Computed values

PBEsol run on cubic Cs3Sb finished: directional harmonic mean hole mass ⟨1/mh*⟩⁻¹ = 0.740 m_0
PBEsol run on hexagonal GeSi (P63mc, No. 186), (0001) in-plane biaxial strain of -1.5% (remark: doubtful: the gap is so narrow that the bands may be inverted) finished: directional harmonic mean hole mass ⟨1/mh*⟩⁻¹ = 0.118 m_0
r²SCAN+rVV10 run on Ba2TiSnO6 (P4/mmm), -1% uniaxial strain along [001] (remark: doubtful) finished: directional harmonic mean hole mass ⟨1/mh*⟩⁻¹ = 1.150 m_0
LDA run on tetragonal GeMgN2 (I-42d, No. 122) finished: directional harmonic mean hole mass ⟨1/mh*⟩⁻¹ = 0.557 m_0, relative energy E_rel (reference: Pna21 structure) = 23.21 meV/atom